Ga for Si in plane 2 (site 1, with 4 Si as neighbours) at a contact of amorphous Ti0.50Si0.50 on Si, sample 1
functional: r2SCAN (VASP, relaxed)
E_seg relative to the bulk: -0.801 eV
shift in the Schottky barrier for electrons: 0.117 eV
volume change on adding the dopant: -1.22 Å^3

In for Si in plane 3 (site 2, with 4 Si as neighbours) at a contact of amorphous Ti0.50Si0.50 on Si, sample 10
functional: r2SCAN (VASP, relaxed, spin orbit: False)
E_seg relative to the bulk: -1.09 eV
shift in the Schottky barrier for electrons: 0.351 eV
volume change on adding the dopant: 3.12 Å^3

B for Si in plane 3 (site 1, with 4 Si as neighbours) at a contact of amorphous Ti0.33Si0.67 on Si, sample 4
functional: r2SCAN (VASP, relaxed)
E_seg relative to the bulk: -0.352 eV
shift in the Schottky barrier for electrons: 0.696 eV
volume change on adding the dopant: -9.75 Å^3

Ga for Si in the film (site 1, with 2 Ge and 2 Si as neighbours) at a contact of amorphous Ti0.50(Si,Ge)0.50 on Si0.5Ge0.5, sample 11
functional: r2SCAN (our DFT code, on VASP's structure)
E_seg relative to the bulk: -0.578 eV
shift in the Schottky barrier for electrons: 0.138 eV